{"formula": "Ag5(PO4)Se", "sg": "P4/nmm", "case": "Cl on O's site, in the growth that favours it most", "xc": "r2SCAN with HSE06 band edges", "remark": "further charges may be stable", "midgap formation energy [eV]": 1.49}
{"formula": "Ca4SiN4", "sg": "P21/c", "case": "V_Si center", "xc": "HSE06", "transition level ε(-2/-1) measured from the VBM [eV]": 2.17, "transition level ε(-2/-1) measured down from the CBM [eV]": 0.30}
{"formula": "Mn2ZnS4(110) surface", "sg": "Fd-3m", "case": "terminated by S over Mn and, on the other side, terminated by ZnMnS2 over S", "xc": "r2SCAN", "mean surface energy γ [J/m^2]": 0.66, "mean direction-averaged surface stress (tensile positive) [N/m]": 0.2}
{"formula": "VMgCuO4", "sg": "Cmcm", "case": "Vac_O center, 8g site at (0.25, 0.02, 0.25), under growth conditions most favorable to the defect", "xc": "r2SCAN with HSE06 band edges", "remark": "further charges may be stable", "midgap formation energy [eV]": 3.22}